MnCo2Al in Fm-3m, magnesium-for-manganese substitution, substitution level 1/8; r²SCAN; substitutional energy 1.56 eV
Y2Ir3GaSi4 in C222, aluminum-for-silicon substitution (site 3 of 3), substitution level 1/12; HSE06; substitutional energy 0.27 eV
U2FeS5 in C2/c, arsenic-for-sulfur substitution (3-fold site), substitution level 1/20; LDA (remark: doubtful: it includes the strain energy of another functional's geometry); substitutional energy 1.57 eV
A15 Mo3Pt in Pm-3n, Mn substituting for Mo, 1 in 24; r²SCAN; substitutional energy -0.10 eV
Hf2MoPtSi2 in Pmn21, Zr substituting for Hf (9-fold site), 1 in 8; OFR2 (remark: doubtful: it includes the strain energy of another functional's geometry); substitutional energy -0.18 eV
Mo3SnS6Se2 in P3m1, P substituting for S (site 2 of 6), 1 in 18; PET-OMAD-S (machine-learned potential) (remark: doubtful: it includes the strain energy of another functional's geometry); substitutional energy 1.37 eV
rhombohedral LaAlO3 in R-3c, Ta substituting for Al, 1 in 8; GGA-PBEsol; substitutional energy 4.18 eV
Fe4Co2Pt5Ni5 in Amm2, palladium-for-platinum substitution (next to 2 Co, 4 Fe, 2 Ni and 4 Pt), substitution level 1/10; GGA-PBEsol; substitutional energy 0.22 eV
wurtzite GaP in P63mc, lithium-for-gallium substitution, substitution level 1/18; LDA (remark: doubtful: it includes the strain energy of another functional's geometry); substitutional energy 1.70 eV
Ca4Al6O13 in I-43m, In substituting for Ca, 1 in 8; HSE06 (remark: doubtful: it includes the strain energy of another functional's geometry); substitutional energy 4.69 eV
hexagonal TiB2, bromine-for-boron substitution, substitution level 1/16; optB88-vdW (remark: doubtful: it includes the strain energy of another functional's geometry); substitutional energy 9.66 eV
Pb4Sn3Se2Te5 in Cm, Sb substituting for Pb (site 4 of 4), 1 in 12; GGA-PBEsol; substitutional energy 1.10 eV
YRuGa3 in Pm-3m, lead-for-gallium substitution (14-fold site), substitution level 1/18; OFR2 (remark: doubtful: it includes the strain energy of another functional's geometry); substitutional energy 0.01 eV
LuAlB2O6 in R-3, tin-for-aluminum substitution, substitution level 1/4; HSE06; substitutional energy 6.60 eV
Sr2Pt4CuAl3 in P-4m2, nickel-for-copper substitution, substitution level 1/4; r2SCAN+rVV10 (remark: doubtful: it includes the strain energy of another functional's geometry); substitutional energy 0.36 eV
YAg5 in F-43m, platinum-for-silver substitution (6-fold site), substitution level 1/20; LDA (remark: doubtful: it includes the strain energy of another functional's geometry); substitutional energy -0.92 eV